DFT results

PBEsol at r²SCAN's lattice gives the H–C complex (Hᵢ–C_O) in alpha-quartz SiO₂ (charge 0, C1 symmetry, local vibrational mode: the highest of 2, mainly a stretch of C-H) a harmonic wavenumber of 3082 1/cm. rev-vdW-DF2 gives the band of the antisymmetric Si-H stretch of SiH3 bonded to Si (one mode per cell) at the reacting site after the step Si2H6(g) → Si2H5* + H* (at two bonded surface atoms (bare Si and bare Si)) on otherwise H-covered Si(110) (1.3 nm² cell) (remark: the product may have lower forms) a harmonic wavenumber of 2155 1/cm.